Calculated properties

We ran AM05 on orthorhombic ScGaY2N4 (Cmmm, No. 65) (remark: doubtful: it includes the strain energy of another functional's geometry) and found that its E_f is -1.22 eV/atom.

We ran PET-OMat-S (machine-learned potential) on monoclinic La4Pt (P2/m, No. 10) and found that its minimum optical phonon frequency ω_min at the Γ point (imaginary modes negative) is 44.08 cm⁻¹.